crystal, space group, functional, remark, net moment [μB per atom]
Br3ClK2Sr, #26, r2SCAN, -, 0.00
BrCa2Sb, #225, r2SCAN, -, 0.00
Br2CSc2, #166, r2SCAN+D4, -, 0.00
Ca6GaBiO2, Fm-3m, r2SCAN, -, 0.00
LiMo2Na3O8, #212, r2SCAN, -, 0.00
MnO6PbSb, #149, r2SCAN+U, the magnetic order is undecided, 0.28
BeCl4Li2, #227, r2SCAN, -, 0.00
Rb2SbCl6, P4/mmm, HSE06, -, 0.00
CaScO2Cl, C2/m, r2SCAN, -, 0.00
InPdSm, #189, r2SCAN, 4f moments left out, 0.00
CaSn3, #221, PBE, -, 0.00
NbS2Sn, #194, PBE, -, 0.00
C6Ca2CuGa, #187, r2SCAN, -, 0.00
I3Li7O2, #139, r2SCAN+D4, -, 0.00
Na4BaO3, R-3m, r2SCAN, -, 0.00
AlAsO4, P3121, r2SCAN, -, 0.00
LiAcTe2, R-3m, r2SCAN+rVV10, -, 0.00
Sc2OsTl, Fm-3m, r2SCAN+rVV10, -, 0.00
LuMo2O8Rb, #164, r2SCAN, -, 0.00
OPb2S, #129, r2SCAN+rVV10, -, 0.00
NbRh, #123, r2SCAN+rVV10, -, 0.00
F4H3K, #146, r2SCAN, -, 0.00
TmBiS3, R-3, r2SCAN, 4f moments left out, 0.00
Be2Y, #191, r2SCAN, -, 0.00